r²SCAN+rVV10 with HSE06 band edges predicts that the cubic GaP(110)/tetragonal PdS(101) interface, coincidence cell 2 has a hole barrier from GaP into PdS of 0.146 eV and an electron barrier from PdS into GaP of 1.48 eV.
r²SCAN+rVV10 gives P63/mmc Re(0001) on Fd-3m Lu2Ti2O7(110) (remark: this method failed a lab check: work of separation) an interface separation energy of 1.18 J m-2.
r²SCAN gives a film of Rh on Ga₂AsSb(001) an interfacial energy per unit area (γ_int) of -0.333 J m-2.
r²SCAN+rVV10 predicts that a hexagonal TaS₂(0001)/monoclinic Ba₃As₁₄(011) stack has a shortest nearest-neighbour distance across the interface of 2.39 angstrom and a potential step due to the interface dipole of 1.72 eV.